| formula | case | method | remark | result |
|---|---|---|---|---|
| NH<sub>2</sub> adsorption complex on OH-covered amorphous HfO<sub>2</sub>, with 6.7 OH groups/nm² | intact molecule, surface coverage 0.84 nm^-2 | r²SCAN+rVV10 | one small patch, and a learned potential made the glass; at best metastable, as a reacted form is lower in r2SCAN+rVV10 | adsorbate charge state from Bader charge analysis (net charge, electron gain negative) -0.04 e; change in vacuum level on adsorption -0.18 eV; magnitude of the net Hirshfeld spin moment on the adsorbate 0.83 Bohr magnetons |
| (3-aminopropyl)triethoxysilane adsorbed on amorphous SiO2 with 4.1 Si-CH3 per nm² | intact molecule, surface coverage 0.69 nm^-2 | r²SCAN+rVV10 | one small patch, and a learned potential made the glass | adsorbate charge state from Bader charge analysis (net charge, electron gain negative) 0.02 e; change in vacuum level on adsorption -0.23 eV |
| Co(CO)<sub>3</sub>(NO) adsorption on Si(100)-2×1 with a single H on each atom of every dimer | intact molecule, surface coverage 0.85 nm^-2 | r²SCAN+rVV10 | at best metastable, as a reacted form is lower in r2SCAN+rVV10 | adsorbate charge state from Bader charge analysis (net charge, electron gain negative) -0.04 e; change in vacuum level on adsorption -0.13 eV |
| atomic B adsorbate on the NiSi<sub>2</sub>(111) surface with Si termination | - | rev-vdW-DF2 | - | sum of net atomic Bader charges over the adsorbate -0.91 e; work function change upon adsorption at one adsorbate per 1.15 nm² 0.23 eV; upper end of the adsorbate's harmonic vibrational spectrum 503 cm-1 |
| adsorbed BN on Si-terminated CoSi<sub>2</sub>(111) | - | rev-vdW-DF2 | - | sum of net atomic Bader charges over the adsorbate -1.49 e; work function change upon adsorption at one adsorbate per 1.12 nm² 0.01 eV; upper end of the adsorbate's harmonic vibrational spectrum 1520 cm-1 |
| PF<sub>2</sub>O/Rh(111) adsorption system | - | rev-vdW-DF2 | - | sum of net atomic Bader charges over the adsorbate -0.29 e; work function change upon adsorption at one adsorbate per 1.01 nm² 0.40 eV; upper end of the adsorbate's harmonic vibrational spectrum 981 cm-1 |
| Si(OEt)4 adsorbed on bare MgO(100) | intact molecule, surface coverage 0.71 nm^-2 | r²SCAN+rVV10 | - | adsorbate charge state from Bader charge analysis (net charge, electron gain negative) -0.17 e; change in vacuum level on adsorption -0.32 eV |
| O3 adsorbed on bare Pt(111) | coverage 0.94 per nm², intact | r²SCAN+rVV10 | at best metastable, as a reacted form is lower in r2SCAN+rVV10 | adsorbate charge state from Bader charge analysis (net charge, electron gain negative) -0.69 e; adsorbate-induced work function change 0.31 eV |
| Ti(cyclo[CCHCHCHCH])Cl3 adsorbed on N/Ti-terminated TiN(100) | - | rev-vdW-DF2 | - | sum of net atomic Bader charges over the adsorbate -1.22 e; work function change upon adsorption at one adsorbate per 1.07 nm² 1.32 eV; upper end of the adsorbate's harmonic vibrational spectrum 3113 cm-1 |
| pyrrole adsorbed on bare NiSi(010), in the setting Pnma, whose b is the shortest axis | intact molecule, surface coverage 0.89 nm^-2 | r²SCAN+rVV10 | the thin slab distorts; the surface is metastable, as it has a lower form | adsorbate charge state from Bader charge analysis (net charge, electron gain negative) -1.47 e; adsorbate-induced work function change -1.11 eV |
| Si2 adsorbed on Mo(321) | - | rev-vdW-DF2 | an adsorbate's atoms are at most weakly bonded to each other | sum of net atomic Bader charges over the adsorbate -0.70 e; work function change upon adsorption at one adsorbate per 1.11 nm² 0.15 eV; upper end of the adsorbate's harmonic vibrational spectrum 277 cm-1 |
| IrF adsorbed on the Ir(211) surface precovered with 5.5 × 10^14 F atoms/cm² | supercell area of 1.09 nm² | rev-vdW-DF2 | - | sum of net atomic Bader charges over the adsorbate -0.01 e; change in work function due to adsorption 0.19 eV; upper end of the adsorbate's harmonic vibrational spectrum 631 cm-1 |
| MoF<sub>6</sub> adsorbed on fluorinated β-Ga<sub>2</sub>O<sub>3</sub>(010) with 2.9 terminal and 8.7 bridging F per nm² | intact molecule, surface coverage 0.73 nm^-2 | r²SCAN+rVV10 | the surface is metastable, as it has a lower form | adsorbate charge state from Bader charge analysis (net charge, electron gain negative) -0.10 e; change in vacuum level on adsorption -0.47 eV |
| CHCHCHCHCH adsorbed on Si-terminated hexagonal MoSi2(10-11) | - | rev-vdW-DF2 | - | sum of net atomic Bader charges over the adsorbate -2.08 e; work function change upon adsorption at one adsorbate per 1.07 nm² -0.66 eV; upper end of the adsorbate's harmonic vibrational spectrum 3083 cm-1 |
| Ni(cyclo[CCHCHCHCH])/Ni(111) | - | rev-vdW-DF2 | - | sum of net atomic Bader charges over the adsorbate -0.31 e; work function change upon adsorption at one adsorbate per 0.85 nm² -0.94 eV; upper end of the adsorbate's harmonic vibrational spectrum 3094 cm-1 |
| CH<sub>3</sub>CHCHCH<sub>2</sub>/Ru(10-11) adsorption system | - | rev-vdW-DF2 | - | sum of net atomic Bader charges over the adsorbate -0.42 e; work function change upon adsorption at one adsorbate per 0.93 nm² -0.87 eV; upper end of the adsorbate's harmonic vibrational spectrum 3041 cm-1 |